First-principles data

Task: estimate the PBEsol on HSE06 geometries result for Re_Ga in wurtzite GaN (P63mc) (charge +1, spin 1/2, about Cs symmetry, nucleus: Ga with 4 N at 1.92 to 2.00 Å, 3.1 Å from the atom with the most spin, mean of 4 alike) (remark: the isotropic part lacks core polarization).
Answer: A_iso(⁶⁹Ga) 103 MHz and b(⁶⁹Ga) (axial hf term, A∥ = a + 2b) 5.83 MHz

Task: estimate the hybrid DFT (HSE06) result for a Si dangling bond (backed by two Si and one O) with Sb in place of the Si near the interface of Al2O3 on Si(001) (0.6 Å into the Si from interface 2, the lower (001) face of Si against Al2O3) (remark: one site in one model; this method missed its lab check).
Answer: thermodynamic charge-state transition energy (0/-1) from the top of the silicon valence band 0.24 eV and thermodynamic charge-state transition energy (-1/-2) from the top of the silicon valence band 1.07 eV

Task: estimate the r²SCAN+rVV10 result for an α-In2Se3-type monolayer of AlInS2Se with S-Al-Se-In-S stacking from the bottom (AbCaB phase, octahedral–octahedral, middle anion central, independently optimized lattice, zero at the polar form with the fourfold cation beneath) (remark: not checked against measurements).
Answer: ΔE_tot w.r.t. the polar polymorph 89.61 meV per 5-atom cell

Q: What does HSE06 on r²SCAN geometries give for Zn2SnO4 (P4122) doped with 1.5×10^21 cm^-3 Mo on Sn sites (12.5% substitution) (periodically repeated neutral dopants, lattice constants fixed at the undoped r2SCAN values, no SOC) (remark: not checked against measurements)?
A: The ε̄_d(maj) − EV of the Mo d level in the conduction band, majority spin is 4.14 eV, the bottom edge of the Mo d level (majority spin) in the CB relative to the VBM is 4.07 eV, the E_top − E_VBM of the majority-spin Mo d resonance in the conduction band is 4.17 eV, the electron filling of the spin-majority Mo d-derived level in the conduction band is 0.0 % and the Mo character of the majority spin Mo d-derived conduction-band level is 78 %.

Q: What does LC-ωPBE-D3(BJ)/SMD//B3LYP-D4 give for the oxidation of the Ge–Si bond in GeH3-SiH3 (a cluster model of SiGe) by aqueous H2O2 in the presence of NH3 (microsolvated with 3 more H2O, 1 mol/L etchant, pre-formed etchant complex, alternative route, oxidation in a single step) (remark: this method missed its lab check; ωB97M-V's barriers for Ge and SiGe are far above those from measured etch rates)?
A: The ΔG‡(25 °C, largest rise from reactants or any earlier minimum) is 108.4 kJ mol⁻¹.

Q: What does r²SCAN ΔSCF give for the (Sr_Zr + F_i) complex in baddeleyite (ZrO2) (charge -3, atom: O with 3 Zr at 1.99 to 2.82 Å, 1 O at 2.41 Å, 1 Sr at 2.43 Å and 1 F at 2.44 Å, 2.4 Å from the defect) (remark: such values missed their lab check)?
A: The O 1s BE shift referenced to the same crystallographic site in the pristine host is -1.26 eV, the O 1s binding energy minus its site-averaged value in the defect-free lattice is -1.49 eV, the initial-state term of ΔEB(O 1s) (defective minus perfect crystal, same site) is -1.22 eV and the ΔEB(O 1s) due to final-state effects (vs. the same site in the pristine host) is -0.04 eV.

Q: What does r²SCAN+rVV10 give for a gain peak (mostly the O-H stretch of hydrogen-bonded OH bonded to two Al; the lower in wavenumber of 2 such) in the infrared difference spectrum (after less before, reacting groups only, field normal to the surface, 20 cm-1 line width) of the step O-SiMe3* + ZnEt2 → O-ZnEt* + SiMe3Et (earlier: SiMe3(NMe2) binds at O-H and loses NMe2 as HNMe2) on hydroxylated α-Al2O3(0001) with a bridging OH density of 15.3 nm⁻² (A_cell = 1.4 nm²) (remark: such values missed their lab check in r2SCAN+rVV10; the product may have lower forms)?
A: The harmonic wavenumber is 3497 cm-1.

Task: estimate the DFT (PBEsol) result for the band of the bend of OH bonded to Ga and In (mixed with the bend of NH bonded to C and Si; the lower in wavenumber of 2 such; one mode per cell) at the reacting site before the step O-H* + O-SiH2(NHtBu)* → (O)2SiH2* + tBuNH2 (earlier: SiH2(NHtBu)2 binds at O-H and loses NHtBu as tBuNH2) on amorphous InGaZnO4 with 6.9 OH per nm² (1.2 nm² cell) (remark: not checked against measurements; one small patch, and a learned potential made the glass).
Answer: integrated IR absorption intensity per cell, polarised along the surface normal 52 km/mol